First-principles data

AlSr2O3H (#107) | DFT-HSE06 | computed smallest direct gap: 5.953 eV